Calculated properties

With r2SCAN+U, we obtain for Mo<sub>16</sub>CrMg<sub>7</sub>O<sub>32</sub> (I222) (remark: the magnetic order is undecided) a magnetic moment of 0.0 μ_B/atom. Calculations on Hf4Zn2N (Fd-3m) with r2SCAN+rVV10 yield a volume per atom of 16 Å³ per atom.